monoclinic HfO2 in P21/c, Si on Hf's site next to interstitial F, charge -1, atom: F with 1 Si at 1.54 Å, part of the defect | DFT-r2SCAN | Bader charge of F (ground state): -0.86 e
dehydrated amorphous SiO2 surface exposing strained silicon atoms and bearing 1.4 free OH groups per square nanometer, F atom (in F3Si; bonded to Si; one of 3 alike) of reacted SiF4 (split into F3Si (on O) and F (on Si)), adsorbed at an areal density of 0.69/nm² | r²SCAN on r²SCAN+rVV10 geometries (remark: one small patch, and a learned potential made the glass; the surface is metastable, as it has a lower form; other products may be lower) | Bader charge of F (ground state): -0.83 e | Bader charge of F (with the core hole, counting its charge): -0.01 e | adsorbate's gain of Bader electrons with the core hole (which overstates the charge transfer): 0.10 | range of the initial-state F 1s shifts over the like atoms (highest less lowest): 0.23 eV
fluorinated α-Al2O3(0001), with 5.1 terminal F and 5.1 bridging F per nm², surface F atom (bonded to Al; level with the surface's top heavy atom; one of 7 alike) | r²SCAN on r²SCAN+rVV10 geometries | Bader charge of F (ground state): -0.83 e | Bader charge of F (with the core hole, counting its charge): 0.04 e